DFT results

At the PBE+D3(BJ) level, TaMoSe4 [P-6m2] (-0.75% biaxial strain in the (0001) plane) shows a N(E) within ~0.2 eV of EF of 0.436 states/eV per atom, a strain energy per atom of 1.724 meV atom⁻¹ and a ⟨σ∥⟩ (tension positive) of -1.642 GPa.

According to r2SCAN, Ge2NiPt [Pmn21] (biaxial ε∥ = +1%, (001) plane) has a N(E) within ~0.2 eV of EF of 0.301 states/eV per atom, a strain energy per atom of 1.784 meV atom⁻¹ and a ⟨σ∥⟩ (tension positive) of 2.125 GPa.

According to PBE, titanium(IV) carbide [P63/mmc] has a N(E) within ~0.2 eV of EF of 0.126 states/eV per atom.

At the r2SCAN+rVV10 level, MnAg [Pm-3m] (remark: not the ground state) shows a N(E) within ~0.2 eV of EF of 0.458 states/eV per atom, a ⟨vF⟩ of 8.373 10⁵ m/s, a spin polarization near EF of -35.98 % and a maximum local spin moment of 4.157 μ_B.

At the PBE level, BiNa2O6Ta [P4/mmm] (under uniaxial strain of +1% in the [100] direction) (remark: doubtful) shows a N(E) within ~0.2 eV of EF of 0.155 states/eV per atom.

According to PBEsol, In6LaLi [P4/mmm] (under uniaxial strain of +1% in the [110] direction) has a N(E) within ~0.2 eV of EF of 0.493 states/eV per atom.

According to PBEsol, AlAsGaN [P3m1] (under uniaxial strain of -1.2% in the [11-20] direction) has a N(E) within ~0.2 eV of EF of 0.105 states/eV per atom, a strain energy per atom of 0.888 meV atom⁻¹ and a uniaxial tensile stress (negative in compression) of -1.571 GPa.

At the PBEsol level, B3C3Ce [R3m] (remark: doubtful) shows a N(E) within ~0.2 eV of EF of 0.531 states/eV per atom and a spin polarization near EF of 19.51 %.

At the LAK level, CN2Nb2Ta [Immm] (biaxial ε∥ = +3%, (001) plane) shows a N(E) within ~0.2 eV of EF of 0.446 states/eV per atom.

At the AM05 level, δ1-molybdenum mononitride shows a N(E) within ~0.2 eV of EF of 0.552 states/eV per atom and a ⟨vF⟩ of 6.224 10⁵ m/s.

At the PBEsol level, Ni4Si3Ge [Pm] (-1.2% biaxial strain in the (010) plane) shows a N(E) within ~0.2 eV of EF of 0.253 states/eV per atom and a ⟨σ∥⟩ (tension positive) of -1.736 GPa.

According to r2SCAN+rVV10, B2 RuAl [Pm-3m] (+1.6% uniaxial strain along [001]) has a N(E) within ~0.2 eV of EF of 0.757 states/eV per atom, a ⟨vF⟩ of 5.789 10⁵ m/s, a strain energy per atom of 2.658 meV atom⁻¹ and a uniaxial tensile stress (negative in compression) of 4.006 GPa.

At the r2SCAN+rVV10 level, titanium monosilicide [Cmmm] (under uniaxial strain of -2% in the [001] direction) shows a N(E) within ~0.2 eV of EF of 0.516 states/eV per atom, a strain energy per atom of 3.983 meV atom⁻¹ and a uniaxial tensile stress (negative in compression) of -4.310 GPa.

According to LDA (VWN), C5WZr4 [R-3m] (biaxial ε∥ = +1%, (0001) plane) has a N(E) within ~0.2 eV of EF of 0.249 states/eV per atom.

At the PBE level, Ge4SiTa3 [P-43m] shows a N(E) within ~0.2 eV of EF of 0.676 states/eV per atom.

According to PBEsol, anti-NiAs-type niobium(III) nitride has a N(E) within ~0.2 eV of EF of 0.205 states/eV per atom.